1. tetragonal SrTiO3 (I4/mcm), vacancy of Ti, net spin 1 μB at charge -3 and 0 μB at charge -4: HISS (remark: one charge is never the lowest (negative U); depends on the cell's size; may include a distortion of the host itself; from an extrapolated curve; such barriers missed their lab check, and real ones can be far lower) Marcus capture barrier (electron capture at charge -3) 0.22 eV, classical capture barrier from the configuration-coordinate curves (hole capture at charge -4) 0.08 eV, Marcus capture barrier (hole capture at charge -4) 0.08 eV
2. fluorosilicate glass (SiOF) with 7% F (modelled as Si36F8O68), reaction Si-O + H2S → Si-SH + H-O of one molecule with one Si-O bond, at one 1.63 Å bond picked for a low product, with the attacked Si bonded to 4 O, and the leaving O to 2 Si at an angle of 128° to the bond: r2SCAN+rVV10 (remark: this method missed its lab check on reaction energies; the glass is a bond-switching model) free energy of reaction (each gas at 1 bar, 25 °C) 0.69 eV, free energy of reaction (each gas at 1 bar, 400 °C) 1.28 eV, free energy of reaction (each gas at 1 bar, 900 °C) 2.01 eV
3. surface-hydroxylated α-Al2O3(0001) with bridge-bonded OH at an areal density of 15.3 nm⁻², band of the skeletal bend at CH bonded to two C (mixed with the skeletal bend at C bonded to two C and Si; the 4th highest in wavenumber of 4 such; one mode per cell) at the reacting site after the step O-H* + SiPh(OMe)3 → O-SiPh(OMe)2* + MeOH, lateral cell size 1.4 nm²: GGA-PBEsol (remark: not checked against measurements; the product may have lower forms) infrared intensity (per cell, field normal to the surface) 0.1 km/mol
4. amorphous Ga-Zn-O with Ga:Zn = 2:1, O atom (bonded to 2 Ga and 1 Zn; 2.49 Å from the defect) at interstitial H (charge -1; as a hydroxyl; nearest metals Ga at 2.3 Å, Zn at 2.5 Å, Ga at 2.7 Å, Zn at 2.8 Å and Ga at 2.9 Å): r²SCAN (remark: not checked against measurements; a learned potential made the glass; metals trap two of the electrons; without the cell's charged background, about 0.2 eV higher per unit of positive charge; with the core hole its sign may differ) initial-state O 1s binding-energy shift (relative to its element's mean in the defect-free film) 0.09 eV, initial-state O 1s binding-energy shift (relative to the same atom without the defect) 0.30 eV
5. bare Ge(100), with buckled dimers (p(2×2)), band of the Mo-O stretch of O bonded to Mo (one mode per cell) at the reacting site before the step MoO2Cl* → MoO2* + Cl* (earlier: MoO2Cl2 dissociates at its bond to Cl), 1.3 nm² cell: GGA-PBEsol harmonic wavenumber 962 cm-1
6. amorphous In-Ga-O with In:Ga = 2:1, O atom (bonded to 2 In and 1 Ga; 2.78 Å from the defect) at an O vacancy holding one H (charge -1; as H on metal; the missing O was bonded to 1 In and 2 Ga; nearest metals Ga at 1.8 Å, Ga at 2.0 Å, In at 2.4 Å, Ga at 2.8 Å and In at 3.1 Å): r²SCAN (remark: not checked against measurements; a learned potential made the glass; it may ionize in a larger cell; metals trap two of the electrons, and in HSE06 such forms are almost never as stable as charge +1; without the cell's charged background, about 0.2 eV higher per unit of positive charge; with the core hole its sign may differ) initial-state O 1s binding-energy shift (relative to its element's mean in the defect-free film) -0.16 eV, initial-state O 1s binding-energy shift (relative to the same atom without the defect) -0.09 eV
7. amorphous In-Ga-O with In:Ga = 1:1, In atom (bonded to 6 O at 2.12 to 2.32 Å), undefected host, quenched structure no. 8: r²SCAN (remark: such values missed their lab check, which had only other elements; a learned potential made the glass) quadrupole coupling C_Q of ¹¹⁵In 189 MHz, field-gradient asymmetry η 0.51
8. hydroxylated β-Ga2O3(010) surface (5.8 terminal OH nm⁻², 5.8 bridging OH nm⁻²), reaction O-H* + Ga(acac)3 → O-Ga(acac)2* + Hacac (first ligand exchange), 1.37 nm² slab cell: r2SCAN+rVV10 zero-point correction to the activation barrier (from the adsorbed state) -0.02 eV, zero-point correction to the transition-state energy (relative to the separated reactants) -0.02 eV, zero-point correction to the reaction energy (from the separated reactants to the separated products) -0.02 eV
9. Mo on an Al site at the Σ3 (112)[1-10] symmetric tilt grain boundary of L1_2-ordered Al3Sc, 1.64 nm² per solute atom: RPBE (remark: not checked against measurements; the cut leaves faces that lie above the crystal's plain ones) Rice-Wang change in the work of separation per solute atom (negative if embrittling) (solute at its most stable site on either fracture surface) 0.37 eV
10. amorphous Ga-Zn-O with Ga:Zn = 1:2, H atom (neighbours Ga at 1.57 Å (which has 3 O); nearest O at 2.80 and 2.81 Å) at interstitial H (charge -1; as H on metal; nearest metals Ga at 1.6 Å, Zn at 2.9 Å, Zn at 3.1 Å, Ga at 3.2 Å and Zn at 3.4 Å): LAK on r2SCAN geometries (remark: such values missed their lab check, which had only other elements; a learned potential made the glass; usually not the lowest form at this charge) quadrupole coupling C_Q of ²H 0.076 MHz, field-gradient asymmetry η 0.03
11. the reaction Zn(C2H5)2* → Zn(C2H5)* + C2H5* on Mo(110) precovered with 2.3 acac per nm², 1.75 nm² cell, acac: acetylacetonate: RPBE//rev-vdW-DF2 (remark: the layer has a lower arrangement that the search missed; the clean surface's cell may differ in width) energy of the transition state less that on the clean surface, both relative to the gas 1.37 eV
12. adsorbed Ir monomer on fully F-capped Si(111) (one F per topmost Si): transition-state theory on HSE06//r2SCAN+rVV10 with r2SCAN+rVV10's prefactor (remark: the same calculation in r2SCAN+rVV10 missed its lab check on barriers; it lies within the top layers, so is no ordinary adatom; the saddle lies beneath the surface; may depend on the cell and k-mesh; an idealized termination) rate per path of hopping in the easiest direction (25 °C) 220 s⁻¹, rate per path of hopping in the easiest direction (100 °C) 23000 s⁻¹, rate per path of hopping in the easiest direction (250 °C) 4.6e+06 s⁻¹, rate per path of hopping in the easiest direction (400 °C) 8.7e+07 s⁻¹
13. Si DB (3 N back-bonds) with P on the Si site, Si3N4 on polar Al0.25Ga0.75N, near-interface, a-Si3N4/Al0.25Ga0.75N(000-1) N-face, interface 2, 1.0 Å into the a-Si3N4: HSE (remark: one site in one model; a metastable level; this method missed its lab check) transition level above valence band of Al0.25Ga0.75N (+1/0) 1.60 eV
14. B/P co-doped amorphous silica (3 B and 2 P per 14 Si, Si28B6P4O75 supercell), reaction P=O + H2 → P(H)-OH of one molecule with one P=O bond, at one 1.46 Å bond picked for a low transition state, with the attacked P bonded to O at 1.46, O at 1.56, O at 1.57 and O at 1.58 Å, and the double bond's O to 1 P: r2SCAN+rVV10 (remark: not checked against measurements; the glass is a bond-switching model) energy of the molecule beside the bond before it reacts (relative to the free gas and the empty glass) 0.20 eV
15. formation of HCOO* and H* from HCOOH* on the Ir(211) slab with EtCp preadsorbed at a surface density of 1.6 nm⁻², simulation cell of 1.82 nm² in the surface plane: rev-vdW-DF2 (remark: this method missed its lab check on clean surfaces' barriers; any barrier to entering the layer is left out) energy of the transition state relative to the gas-phase reactant -0.98 eV
16. amorphous Al2O3 on amorphous InGa3Zn2O8, O atom (bonded to 1 H at 0.96 Å, 1 Al at 1.88 Å and 1 Ga at 1.97 Å; bonded to the added H; 0.4 Å into the amorphous Al2O3 from the interface) at an O vacancy with added 2 H (charge +2; 0.9 Å into the amorphous InGa3Zn2O8 from the interface) in a stack: PBEsol ΔSCF on HSE06 geometries (remark: atoms' shifts narrowly missed their lab check; one small model of the interface; includes a wider rearrangement of the stack) core-level O 1s binding-energy shift (relative to the mean line inside the amorphous Al2O3 without the defect) 0.59 eV, initial-state part of the O 1s shift (relative to the mean line inside the amorphous Al2O3 without the defect) 0.52 eV, final-state (screening) part of the O 1s shift (relative to the mean line inside the amorphous Al2O3 without the defect) 0.07 eV
17. oxygen vacancy in 3:1:2 amorphous In-Mg-Zn oxide (In:Mg:Zn cation ratio), site-averaged: HISS (remark: a learned potential made the glass; not checked against measurements) lowest single-hop barrier (charge +2, the vacancy moves) 0.80 eV
18. amorphous InGaZnO_x (In/Ga/Zn molar ratio 2/3/1), Zn atom (bonded to 4 O at 1.93 to 2.06 Å), undefected host, quenched structure no. 8: HSE06 on r2SCAN geometries (remark: such values missed their lab check; a learned potential made the glass) quadrupole coupling C_Q of ⁶⁷Zn 19.5 MHz
19. indium and yttrium co-doped zinc blende AlN, 8.33 at.% In and 8.33 at.% Y on the cation sublattice, 0 GPa, Al40In4Y4N48 quasirandom supercell, single configuration: LDA (remark: not checked against measurements) lattice constant a 4.458 Å
20. cyclo[CH2CH2CH2CH2CHCH]* → cyclo[CH2CH2CH2CHCHCH]* + H* step on hexagonal MoSi2(10-11) (Si termination): RPBE//rev-vdW-DF2 (remark: not checked against measurements) reaction energy (each species adsorbed separately) 0.75 eV
21. amorphous In-Ga-Zn oxide (In:Ga:Zn = 1:1:2), O atom (of a hydroxyl; neighbours Zn at 1.94 Å (which has 4 O), Zn at 2.07 Å (4 O), In at 2.30 Å (6 O); H at 0.985 Å; 0.99 Å from the defect) at an O vacancy holding two H (charge +2; as one H on metal and a hydroxyl; the missing O was bonded to 2 In and 2 Zn; nearest metals Zn at 1.9 Å, In at 2.2 Å, In at 2.5 Å, Zn at 2.6 Å and Ga at 3.3 Å): HSE06 ΔSCF on r2SCAN geometries (remark: a learned potential made the glass; without the cell's charged background, about 0.2 eV higher per unit of positive charge) core-level O 1s binding-energy shift (relative to its element's mean in the defect-free film) 1.72 eV
22. periodic bulk crystal of LaCl3 (P63/m), etch reaction LaCl3(s) + 3 CH3OH(g) → La(OCH3)3(g) + 3 HCl(g): rev-vdW-DF2//r2SCAN+rVV10 (remark: only r2SCAN+rVV10 has a lab check's verdict) overall reaction energy per atom removed 4.73 eV
23. rutile SnO2 (P42/mnm), Zn on Sn's site next to Zn on Sn's site, charge -3, spin 1/2, about Cs symmetry, nucleus: Sn with 6 O at 2.00 to 2.10 Å, 2.1 Å from the atom with the most spin: HSE (remark: the isotropic part lacks core polarization) isotropic ¹¹⁹Sn hyperfine coupling a 226 MHz, axial ¹¹⁹Sn hyperfine coupling b (A∥ = a + 2b) 8.79 MHz
24. HCHO* on Al/Cu-terminated θ-CuAl2(101): RPBE//rev-vdW-DF2 (remark: the same calculation in rev-vdW-DF2 missed its lab check on binding energies) harmonic free energy of adsorption at 10 Pa (200 °C) 0.40 eV, harmonic free energy of adsorption at 10 Pa (300 °C) 0.66 eV, harmonic free energy of adsorption at 10 Pa (400 °C) 0.92 eV